{"compound": "SrHgS4C4N4", "space_group": "I222", "method": "r²SCAN", "magnetic moment [Bohr magnetons per atom]": 0.00}
{"compound": "RaAcPtAu3", "space_group": "P3m1", "method": "anisotropic Eliashberg theory in PBEsol", "Tc (aniso. Eliashberg) [K]": 0.2}
{"compound": "RaGe2Br6", "space_group": "P4/mmm", "method": "r²SCAN+rVV10", "magnetic moment [Bohr magnetons per atom]": 0.00}
{"compound": "B2 InLa", "method": "r²SCAN", "mean atomic volume [Å³ per atom]": 31.0}
{"compound": "MgNaPO4", "space_group": "P2_1", "method": "HSE", "calculated Eg [eV]": 6.38}
{"compound": "SnHgK2Te4", "space_group": "I-42m", "method": "PET-OMAD, quasi-harmonic to first order (on a structure that the potential relaxed and DFT didn't)", "direction-averaged linear CTE at 300 K (MLIP) [ppm/K]": 33.4, "average Grüneisen parameter at 300 K from a machine-learning potential": 1.50, "lattice thermal expansion coefficient (1/a)(da/dT) at 300 K with an ML potential [ppm/K]": 32.2, "αb (300 K, MLIP) [ppm/K]": 32.2, "thermal expansion coefficient along the c axis at 300 K from a machine-learned potential [ppm/K]": 35.8}
{"compound": "Tl2HgPt3", "space_group": "P6/mmm", "method": "GGA-PBEsol", "intrinsic resistivity at 300 K [μΩ·cm]": 15.7}
{"compound": "PbK", "space_group": "R-3m", "method": "r²SCAN+rVV10", "magnetic moment [Bohr magnetons per atom]": 0.00}
{"compound": "PbLu4C2Sb", "space_group": "Pmma", "method": "r²SCAN+rVV10", "mean atomic volume [Å³ per atom]": 20.3}
{"compound": "MgTaO(PO4)F2", "space_group": "Cmce", "method": "r²SCAN", "ΔEf [eV atom⁻¹]": -3.01}
{"compound": "LiSbO3", "space_group": "Pnna", "method": "r²SCAN", "calculated Eg [eV]": 3.18}
{"compound": "ReLaCaH6", "space_group": "F-43m", "method": "r²SCANh", "ΔEf [eV atom⁻¹]": -0.67}
{"compound": "NaRb2As", "space_group": "P6_3/mmc", "method": "HSE", "calculated Eg^dir [eV]": 0.70}
{"compound": "Sn2CdCaO6", "space_group": "R3", "method": "HSE", "magnetic moment [Bohr magnetons per atom]": 0.00}
{"compound": "Ta3Al2Li3O12", "space_group": "R3", "method": "HSE", "calculated Eg^dir [eV]": 5.53, "calculated band gap with SOC [eV]": 5.36}
{"compound": "CsWO6I", "space_group": "Pna2_1", "method": "HSE", "calculated Eg^dir [eV]": 4.30}